DFT results

crystal & system & functional & remark & harmonic wavenumber [cm-1] \\
\hline
low quartz (silicon(IV) oxide) & interstitial nitrogen (N$_{\mathrm{i}}$), charge -1, C1 symmetry, local vibrational mode: the only one, mainly a stretch of O-N, in a phonon gap & RPBE at r2SCAN's lattice & its lab check passed, but had no case like this & 959 \\
Si(110) slab with H atoms on the remaining surface sites & band of the rock of PH2 bonded to Si (one mode per cell) at the reacting site after the step PH3(g) → PH2* + H* (at two bonded surface atoms (bare Si and bare Si)), slab model with a cell area of 1.3 nm² & r2SCAN+rVV10 & the product may have lower forms & 684 \\